Computed values

At the PET-OMAD-S (machine-learned potential) level, AlGa2AsNP (space group #20) shows a longitudinal speed of sound in a polycrystal of 6.154 km/s, a transverse speed of sound in a polycrystal of 3.549 km/s and an elastic Debye temperature of 455.6 K.

At the MACE-MPA-0 (machine-learned potential) level, spinel ZnIn2O4 (space group Fd-3m) shows a longitudinal speed of sound in a polycrystal of 5.722 km/s, a transverse speed of sound in a polycrystal of 2.977 km/s and an elastic Debye temperature of 419.5 K.

At the DFT (PBEsol) level, Ga4SbAs2P (space group P-42m) shows a longitudinal speed of sound in a polycrystal of 4.834 km/s, a transverse speed of sound in a polycrystal of 2.803 km/s and an elastic Debye temperature of 323.9 K.

According to DFT (PBEsol), the gallium aluminum antimonide GaAlSb2 (space group #26) has a longitudinal speed of sound in a polycrystal of 4.350 km/s, a transverse speed of sound in a polycrystal of 2.458 km/s and an elastic Debye temperature of 265.2 K.

At the PET-OMat-S (machine-learned potential) level, the indium gallium antimonide InGa3Sb4 (space group #215) shows a longitudinal speed of sound in a polycrystal of 3.764 km/s, a transverse speed of sound in a polycrystal of 2.156 km/s and an elastic Debye temperature of 225.5 K.

At the DFT (PBEsol) level, FeCoNi intermetallic (space group #107) shows a longitudinal speed of sound in a polycrystal of 5.936 km/s, a transverse speed of sound in a polycrystal of 2.983 km/s and an elastic Debye temperature of 452.6 K.

According to MACE-MPA-0 (machine-learned potential), LiMgPdSn-type CoFeRuSi has a longitudinal speed of sound in a polycrystal of 6.704 km/s, a transverse speed of sound in a polycrystal of 3.456 km/s and an elastic Debye temperature of 500.9 K.

At the DFT (PBEsol) level, CdMgZn2S2Se2 (space group P2) shows a longitudinal speed of sound in a polycrystal of 4.554 km/s, a transverse speed of sound in a polycrystal of 2.235 km/s and an elastic Debye temperature of 262.9 K.

At the DFT (PBEsol) level, GaAlIn2S3Se (space group #6) shows a longitudinal speed of sound in a polycrystal of 3.706 km/s, a transverse speed of sound in a polycrystal of 2.208 km/s and an elastic Debye temperature of 259.9 K.

When Au (Fm-3m) is measured, the longitudinal speed of sound is 3.24 km/s (approximate), the transverse speed of sound is 1200 m/s (293 K, hard drawn) and the Debye temperature is 165 K (fcc, 0 K, calorimetric). According to PET-OMAD-S (machine-learned potential), face-centered cubic gold has a longitudinal speed of sound in a polycrystal of 3.089 km/s, a transverse speed of sound in a polycrystal of 0.954 km/s and an elastic Debye temperature of 126.0 K.

According to DFT-LDA, CoIr (space group P4/mmm) has a longitudinal speed of sound in a polycrystal of 5.919 km/s, a transverse speed of sound in a polycrystal of 3.366 km/s and an elastic Debye temperature of 488.4 K.

At the DFT (PBEsol) level, the lithium aluminum gallium carbide Li4Al3GaC4 (space group #215) shows a longitudinal speed of sound in a polycrystal of 9.893 km/s, a transverse speed of sound in a polycrystal of 6.501 km/s and an elastic Debye temperature of 989.9 K.

When CdO (cubic, Fm-3m) is measured, the Debye temperature is 415 K. At the DFT (PBE) level, zincblende cadmium oxide (remark: doubtful) shows a longitudinal speed of sound in a polycrystal of 4.290 km/s, a transverse speed of sound in a polycrystal of 1.677 km/s and an elastic Debye temperature of 220.5 K.

According to PET-MAD-S 1.6 (machine-learned potential), cubic cesium cadmium chloride (space group #221) has a longitudinal speed of sound in a polycrystal of 3.744 km/s, a transverse speed of sound in a polycrystal of 2.052 km/s and an elastic Debye temperature of 221.7 K.

At the DFT (PBEsol) level, the indium gallium sulfide InGa3S4 (space group #6) shows a longitudinal speed of sound in a polycrystal of 3.806 km/s, a transverse speed of sound in a polycrystal of 2.337 km/s and an elastic Debye temperature of 279.5 K.

According to PET-OMat-S (machine-learned potential), AlGaIn2Sb3As (space group #25) has a longitudinal speed of sound in a polycrystal of 3.859 km/s, a transverse speed of sound in a polycrystal of 2.164 km/s and an elastic Debye temperature of 227.0 K.